Calculated properties

We ran B1WC on monoclinic Ag2Hg4InGaSe8 (Pm, no. 6) (remark: doubtful: it includes the strain energy of another functional's geometry) and found that its ΔE_mix vs. Ama2 AgHg2InSe4 and Ama2 AgHg2GaSe4 is 2.525 meV per atom.